DFT results

Task: estimate the HISS result for the (100) face of LaFeSi$_{3}$ (#107) (8.3 Å thin film).
Answer: near-Fermi-level density of states (DOS, window half-width ≈ 0.2 eV) 0.338 states/eV per atom

Task: estimate the DFT (LDA) result for the (100) surface of La2Ni2In (P4/mbm) (11.3 Å film).
Answer: near-Fermi-level density of states (DOS, window half-width ≈ 0.2 eV) 0.792 states/eV per atom

Q: What does r2SCAN+D3(BJ)-ATM give for the (100) face of Sr$_{2}$Pd (#140) (7.4 Å thin film)?
A: The near-Fermi-level density of states (DOS, window half-width ≈ 0.2 eV) is 0.469 states/eV per atom.

Task: estimate the HISS result for a (11-20) thin film of TaWC$_{2}$ (ca. 7 Å thick).
Answer: near-Fermi-level density of states (DOS, window half-width ≈ 0.2 eV) 0.359 states/eV per atom

Q: What does DFT (LDA) give for the (110) face of Zr$_{2}$TaFe (#99) (4.4 Å thin film)?
A: The near-Fermi-level density of states (DOS, window half-width ≈ 0.2 eV) is 1.277 states/eV per atom and the maximum local spin moment is 0.004 μ_B.

Q: What does r2SCAN+rVV10 give for the (100) face of SrZn$_{2}$Sn$_{2}$ (#11) (18.7 Å thin film)?
A: The near-Fermi-level density of states (DOS, window half-width ≈ 0.2 eV) is 0.255 states/eV per atom.

Q: What does DFT (r2SCAN) give for the (001) face of ScCr$_{2}$Te$_{4}$ (#12) (12.2 Å thin film)?
A: The near-Fermi-level density of states (DOS, window half-width ≈ 0.2 eV) is 0.416 states/eV per atom, the spin polarization ratio near the Fermi energy is 81.12 % and the maximum local spin moment is 3.457 μ_B.

Q: What does HSEsol give for the (101) surface of Ti4SiBi2 (I4/mcm) (8.9 Å film)?
A: The near-Fermi-level density of states (DOS, window half-width ≈ 0.2 eV) is 0.627 states/eV per atom.

Q: What does DFT (r2SCAN) give for the (110) surface of Sc5Al3 (P4/mmm) (8.8 Å film)?
A: The near-Fermi-level density of states (DOS, window half-width ≈ 0.2 eV) is 1.112 states/eV per atom.

Task: estimate the v2-sregTM result for a (001) thin film of Ir$_{2}$Rh (~11 Å thick, outermost Rh replaced by Co).
Answer: near-Fermi-level density of states (DOS, window half-width ≈ 0.2 eV) 1.186 states/eV per atom, spin polarization ratio near the Fermi energy -1.80 % and maximum local spin moment 1.630 μ_B

Task: estimate the v2-sregTM result for ZrTiMo$_{2}$C$_{4}$ (#12).
Answer: near-Fermi-level density of states (DOS, window half-width ≈ 0.2 eV) 0.329 states/eV per atom

Q: What does r2SCAN+SOC give for the (10-10) surface of Mg2Sc3Pd4 (P-3m1) (7.9 Å film)?
A: The near-Fermi-level density of states (DOS, window half-width ≈ 0.2 eV) is 0.732 states/eV per atom.

Task: estimate the hybrid DFT (HSE06) result for the (101) surface of Ti3FeIr2 (P4/mmm) (11.2 Å film).
Answer: near-Fermi-level density of states (DOS, window half-width ≈ 0.2 eV) 0.385 states/eV per atom

Q: What does hybrid DFT (HSE06) give for a (101) film of PtAl4Ge (about 14 Å thick (on the ordered crystal's own axes), with Tl for the outermost Al)?
A: The near-Fermi-level density of states (DOS, window half-width ≈ 0.2 eV) is 0.175 states/eV per atom.

Q: What does DFT (r2SCAN) give for the (001) surface of ScHf4N4 (I4/m) (9.0 Å film)?
A: The near-Fermi-level density of states (DOS, window half-width ≈ 0.2 eV) is 0.405 states/eV per atom.

Q: What does hybrid DFT (HSE06) give for Zr$_{5}$C$_{2}$N$_{3}$ (#139)?
A: The near-Fermi-level density of states (DOS, window half-width ≈ 0.2 eV) is 0.220 states/eV per atom.